DFT results

- α-cristobalite SiO<sub>2</sub>(101) surface with 4.9 single silanol groups per nm², band of the rock of CH3 bonded to C (the lower in wavenumber of 2 such; one mode per cell) at the reacting site after the step O-H* + Hf(MeCp)2Me(OMe) → O-Hf(MeCp)Me(OMe)* + MeCpH, cell area 1.6 nm²: r²SCAN+rVV10 (remark: not checked against measurements; the product may have lower forms) infrared intensity (per cell, field normal to the surface) 0.2 km/mol
- otherwise H-covered Si(001)-2×1, band of the antisymmetric deformation of GeH3 bonded to Si (mixed with the antisymmetric deformation of GeH3 bonded to Ge; 2 modes per cell) at the reacting site after the step Ge2H6(g) → GeH3* + GeH3* (at the two atoms of one dimer (bare Si and bare Ge)), 2.4 nm² cell: rev-vdW-DF2 (remark: not checked against measurements; the product may have lower forms) infrared intensity (per cell, field normal to the surface) 1.3 km/mol
- β-Si<sub>3</sub>N<sub>4</sub>(0001) with NH<sub>2</sub> and NH coverages of 6.0 and 6.0 nm⁻², band of the Si-N stretch of NH2 bonded to Si (mixed with the motion of the slab's own bonds; one mode per cell) at the reacting site after the step N-HfCl2(NH2)* + NH3 → N-HfCl(NH2)2* + HCl (earlier: HfCl4 binds at N-H and loses Cl as HCl, then NH3 replaces the grafted group's Cl with NH2, releasing HCl), cell area 1.5 nm²: DFT (PBEsol) (remark: not checked against measurements; the product may have lower forms; less sure, as it couples to atoms that were held; rough, from few k-points) infrared intensity (per cell, summed over both in-plane directions) 44 km/mol
- clean Rh(111) surface, band of the rock of CH3 bonded to C (mixed with the twist of CH2 bonded to C and two Rh; the 3rd highest in wavenumber of 3 such; one mode per cell) at the reacting site before the step Et* + H* → C2H6 (earlier: C2H6 dissociates at a bond to H), cell area 1.0 nm²: r²SCAN+rVV10 (remark: not checked against measurements) infrared intensity (per cell, field normal to the surface) 0.0 km/mol
- a-InGaZnO<sub>4</sub> with 6.9 surface OH sites per nm², band of the O-H stretch of OH bonded to Ga (one mode per cell) at the reacting site before the step O-SnMe3* + H2O → O-SnMe2(OH)* + CH4 (earlier: SnMe4 binds at O-H and loses Me as CH4), cell area 1.2 nm²: DFT (PBEsol) (remark: not checked against measurements; one small patch, and a learned potential made the glass) infrared intensity (per cell, field normal to the surface) 7.1 km/mol
- clean p(2×2)-reconstructed Ge(100) surface with asymmetric dimers, band of the rock of CH3 bonded to N (the highest in wavenumber of 4 such; one mode per cell) at the reacting site after the step SiMe3(NMe2) → SiMe3* + NMe2*, cell area 1.3 nm²: DFT (PBEsol) (remark: not checked against measurements; the product may have lower forms) infrared intensity (per cell, field normal to the surface) 1.3 km/mol
- clean Ru(0001) surface, band of the skeletal bend at C bonded to Ni, O and Ru (mixed with the skeletal bend at Ni bonded to three C and three Ru; the lower in wavenumber of 2 such; one mode per cell) at the reacting site after the step Ni(CO)4 → Ni(CO)3* + CO*, cell area 1.0 nm²: r²SCAN+rVV10 (remark: not checked against measurements; the product may have lower forms) infrared intensity (per cell, field normal to the surface) 0.0 km/mol
- pristine m-HfO<sub>2</sub>(-111) surface, band of the antisymmetric Si-C stretch of CH3 bonded to Si (mixed with the rock of CH3 bonded to Si; skeletal bend at Si bonded to two C, N and O; one mode per cell) at the reacting site after the step SiMe2(NMe2)2 → SiMe2(NMe2)* + NMe2*, cell area 1.3 nm²: rev-vdW-DF2 (remark: not checked against measurements; the product may have lower forms) infrared intensity (per cell, field normal to the surface) 1.3 km/mol
- hydroxylated α-Al2O3(0001), with 15.3 bridging OH per nm², band of the symmetric C-H stretch of CH2 bonded to two C (one mode per cell) at the reacting site after the step O-H* + Ru(EtCp)2 → O-Ru(EtCp)* + EtCpH, 1.4 nm² cell: DFT (PBEsol) (remark: not checked against measurements; the product may have lower forms) infrared intensity (per cell, field normal to the surface) 2.2 km/mol
- clean Al(111) surface, band of the skeletal bend at N bonded to two Al and two C (mixed with the symmetric Al-N stretch of N bonded to two Al and two C; one mode per cell) at the reacting site after the step SiMe3* → SiMe2* + Me* (earlier: SiMe3(NMe2) dissociates at its bond to NMe2), cell area 1.1 nm²: r²SCAN+rVV10 (remark: not checked against measurements; the product may have lower forms) infrared intensity (per cell, field normal to the surface) 2.6 km/mol